Computed values

MACE-MPA-0 (machine-learned potential) gives Cd3Y3Au2Ag intermetallic in P-62m a bulk modulus of 71 GPa.

GGA-PBEsol gives CaPt2Ga2 in P4/nmm a bulk modulus of 120 GPa.

r²SCAN gives TaNbPd4 intermetallic in Cmmm a bulk modulus of 217 GPa.

HISS predicts that calcium sulfide (CaS2) in Immm has a bulk modulus of 50 GPa.

EAM (force field) gives Fe2Co4Ni3Pd intermetallic in P1 a bulk modulus of 160 GPa.

Experiment gives AgInSe2 (I-42d) a bulk modulus of 42 GPa (chalcopyrite). r²SCAN gives tetragonal AgInSe2 a bulk modulus of 51 GPa.

HSE predicts that TaNb3Ru2 intermetallic in Amm2 has a bulk modulus of 243 GPa.

MACE-MPA-0 (machine-learned potential) predicts that O4SiTi in I4_1md has a bulk modulus of 244 GPa.

PET-MAD-S 1.6 (machine-learned potential) gives CdHg2S2Se in Cmc2_1 a bulk modulus of 53 GPa.

GGA-PBEsol predicts that Ta5Mo2 intermetallic in C2/m has a bulk modulus of 226 GPa.

SevenNet-l3i5 (machine-learned potential) predicts that SrGaF5 in C2/c has a bulk modulus of 69 GPa.

GGA-PBEsol predicts that barium lead selenide (BaPb4Se5) in Immm has a bulk modulus of 50 GPa.

PET-OMat-S (machine-learned potential) gives Mn2RuAl5 in Imm2 a bulk modulus of 132 GPa.

Stillinger-Weber (force field) gives zinc mercury sulfide (Zn2HgS3) in Cmc2_1 a bulk modulus of 71 GPa.

PET-MAD-S 1.6 (machine-learned potential) predicts that Ba4SrCa2 intermetallic in R-3m has a bulk modulus of 11 GPa.

PET-OMat-S (machine-learned potential) predicts that Cu2HgSeSiTe3 in Cm has a bulk modulus of 49 GPa.

GGA-PBEsol predicts that Nb3Co intermetallic in Pm-3n has a bulk modulus of 208 GPa.

GGA-PBEsol gives In7Sn5 in Pmm2 a bulk modulus of 48 GPa.

SOGGA gives sodium rhodium sulfide (NaRhS2) in P-3m1 a bulk modulus of 76 GPa.

PET-OMat-S (machine-learned potential) predicts that Ti2NbSb in P4/mmm has a bulk modulus of 124 GPa.

PET-OMat-S (machine-learned potential) predicts that lanthanum indium germanide (La2InGe) in Amm2 has a bulk modulus of 51 GPa.

HSE predicts that Ca2Mg3Ga intermetallic in R-3m has a bulk modulus of 34 GPa.

PET-MAD-S 1.6 (machine-learned potential) predicts that Ba8CaSe3Te6 in P31m has a bulk modulus of 34 GPa.

SevenNet-l3i5 (machine-learned potential) gives Zr3IrNi2Zn3 intermetallic in P-62m a bulk modulus of 129 GPa.

GGA-PBEsol predicts that YIr4Ga6 intermetallic in I-42m has a bulk modulus of 151 GPa.

PET-OMat-S (machine-learned potential) gives Al5As4Ga3P4 in P1 a bulk modulus of 80 GPa.

MACE-MPA-0+D3(BJ) (machine-learned potential) predicts that strontium zinc oxide (SrZnO2) in R-3m has a bulk modulus of 63 GPa.

GGA-PBEsol predicts that FeCo4Ir7 intermetallic in P2/m has a bulk modulus of 299 GPa.

EAM (force field) gives TaCo2Ni in R-3m a bulk modulus of 219 GPa.

MEAM (force field) gives MnFe2CoNi6 intermetallic in P2_1/m a bulk modulus of 185 GPa.

PET-OMat-S (machine-learned potential) gives Hg2Mo2Ni3Ir intermetallic in I4mm a bulk modulus of 165 GPa.

MEAM (force field) gives Ni6Mn5Fe intermetallic in C2/m a bulk modulus of 162 GPa.